With r2SCAN+rVV10, we obtain for HfCl4 adsorbed on a full inhibitor layer of 1,3-diisopropylimidazol-2-ylidene (bound by IiPr → C9H15N2* + ½ H2; 1.3 per nm²) on bare W(110) (1.48 nm² cell) a shortest distance from the molecule's Cl to the surface's W of 2.55 angstrom, a shortest distance from the molecule's Hf to the surface's W of 2.75 angstrom, a z(Hf, precursor) − z(top heavy atom, undisturbed layer) of -2.3 angstrom and a q_Bader of the adsorbed molecule of -0.91 e.